First-principles data

According to DFT (r2SCAN), an In atom (neighbours O at 2.11, 2.12, 2.17, 2.19, 2.21 and 2.25 Å; nearest metal In at 3.05 Å; 3.69 Å from the defect) at an O vacancy (charge +2; the missing O was bonded to 2 In and 2 Ga; nearest metals In at 1.8 Å, Ga at 2.1 Å, In at 2.2 Å, Ga at 2.6 Å and Ga at 3.4 Å) in amorphous In-Ga oxide (In:Ga = 2:1) (remark: such values missed their lab check, which had only other elements; a learned potential made the glass; includes a lasting rearrangement of the glass) has a ¹¹⁵In NQCC (C_Q) of 72 MHz and a η (EFG) of 0.88.
According to HSE06 on r2SCAN geometries, an In atom (with a share of the trapped electrons; neighbours O at 2.07, 2.12 and 2.17 Å; nearest metal In at 2.77 Å; 1.47 Å from the defect) at an O vacancy with one H 2.6 Å away (charge -1; as H on metal; the missing O was bonded to 3 In; the metals nearest to the vacant site are In at 1.5 Å, In at 2.0 Å, In at 2.3 Å, Ga at 3.1 Å and Zn at 3.2 Å) in amorphous 2:3:1 indium-gallium-zinc oxide (remark: such values missed their lab check, which had only other elements; a learned potential made the glass; metals trap two of the electrons, and in HSE06 such forms are almost never as stable as charge +1) has a ¹¹⁵In NQCC (C_Q) of -232 MHz and a η (EFG) of 0.28.
According to LAK on r2SCAN geometries, an In atom (bonded to 5 O at 2.05 to 2.20 Å) in amorphous oxide of In and Zn in the atomic ratio 5:1 (defect-free, quenched sample 5) (remark: such values missed their lab check, which had only other elements; a learned potential made the glass) has a ¹¹⁵In NQCC (C_Q) of 331 MHz.
At the LAK on r2SCAN geometries level, an In atom (bonded to 5 O; to 6 O without the defect; 3.01 Å from the defect) at interstitial H (charge -1; as H on metal; nearest metals In at 1.7 Å, In at 2.0 Å, In at 3.0 Å, In at 3.3 Å and In at 3.4 Å) in amorphous oxide of In and Ga in the atomic ratio 3:1 (remark: such values missed their lab check, which had only other elements; a learned potential made the glass; usually not the lowest form at this charge) shows a ¹¹⁵In NQCC (C_Q) of -212 MHz.
At the r2SCAN with semicore states level, an In atom (bonded to 6 O at 2.06 to 2.41 Å) in amorphous 3:2:1 indium-gallium-zinc oxide (defect-free, quenched sample 8) (remark: such values missed their lab check, which had only other elements; a learned potential made the glass) shows a ¹¹⁵In NQCC (C_Q) of -279 MHz.
According to LAK on r2SCAN geometries, an In atom (bonded to 5 O; 3.73 Å from the defect) at an O vacancy holding two H (charge 0; as two H on metals; the missing O was bonded to 2 In and 1 Ga; nearest metals Ga at 1.7 Å, In at 2.2 Å, In at 2.2 Å, In at 3.6 Å and Ga at 3.7 Å) in amorphous oxide of In and Ga in the atomic ratio 1:1 (remark: such values missed their lab check, which had only other elements; a learned potential made the glass; the sign means little, as η is near 1) has a ¹¹⁵In NQCC (C_Q) of 227 MHz.
At the LAK on r2SCAN geometries level, an In atom (bonded to 5 O at 2.07 to 2.23 Å) (the higher in coupling of 2 such) in amorphous oxide of In and Zn in the atomic ratio 2:1 (defect-free, quenched sample 5) (remark: such values missed their lab check, which had only other elements; a learned potential made the glass) shows a ¹¹⁵In NQCC (C_Q) of -201 MHz.
According to LAK on r2SCAN geometries, an In atom (bonded to 6 O at 2.07 to 2.48 Å) (the higher in coupling of 2 such) in amorphous 10:1:1 indium-gallium-zinc oxide (defect-free, quenched sample 6) (remark: such values missed their lab check, which had only other elements; a learned potential made the glass; the sign means little, as η is near 1) has a ¹¹⁵In NQCC (C_Q) of 196 MHz.